Simulation summary

## (11-20)-oriented AgLaO2 surface [R-3m, rhombohedral], d_slab = 7.7 Å
PBE+D3 results
remark: doubtful: it includes the strain energy of another functional's geometry
surface energy: 0.88 J/m2

## Sr2HfSnO6 [I4/m], (100) surface, 11.4 Å film
MACE-MPA-0 (machine-learned potential) results
surface energy: 1.17 J/m2

## (11-20)-oriented ZnHg2Cd2Te5 surface [R3m, rhombohedral], d_slab = 6.9 Å
PBE results
surface energy: 0.17 J/m2

## (110)-oriented Mo2WNb2 surface [C2/m, monoclinic], d_slab = 8.5 Å
PET-MAD-S 1.6 (machine-learned potential) results
surface energy: 2.98 J/m2

## (010)-oriented GeSi4C surface [Cm, monoclinic], d_slab = 7.2 Å
PBE results
surface energy: 1.18 J/m2

## (110)-oriented C1b PtMnSb surface, d_slab = 11.0 Å
PBE results
surface energy: 1.01 J/m2

## (010)-oriented beta-pentalithium aluminate surface, d_slab = 9.6 Å
TPSS results
remark: doubtful: it includes the strain energy of another functional's geometry
surface energy: 0.95 J/m2

## CdHg2Zn3Se6 [Cm], (010) surface, 6.3 Å film
PBE+D3(BJ)+U results
remark: doubtful: it includes the strain energy of another functional's geometry
surface energy: 0.40 J/m2

## (010)-oriented MoW2 surface [Fmmm, orthorhombic], d_slab = 4.5 Å
PBE results
surface energy: 2.96 J/m2

## (101)-oriented PdLi2H4 surface [I4/mmm, tetragonal], d_slab = 3.7 Å
LDA results
surface energy: 0.33 J/m2

## LuPd3 [Pm-3m], (111) surface, 9.3 Å film
PBEsol results
surface energy: 1.71 J/m2

## (110)-oriented Hf2CN surface [P4/mmm, tetragonal], d_slab = 4.5 Å
PET-OMAD-S (machine-learned potential) results
surface energy: 1.68 J/m2

## (100)-oriented B19 IrW surface [Pmma, orthorhombic], d_slab = 13.3 Å
LDA results
remark: doubtful: it includes the strain energy of another functional's geometry
surface energy: 3.46 J/m2

## (11-20)-oriented AlGa2As2Sb surface [P3m1, trigonal], d_slab = 4.2 Å
PET-MAD-S 1.6 (machine-learned potential) results
surface energy: 0.54 J/m2

## (010)-oriented BaSeS surface [Cc, monoclinic], d_slab = 4.9 Å
PBE results
surface energy: 0.35 J/m2

## scandium phosphide (ScP) [P6_3/mmc, hexagonal], (11-20) surface plane, d_slab = 3.7 Å
r2SCAN results
remark: doubtful: it includes the strain energy of another functional's geometry
surface energy: 1.19 J/m2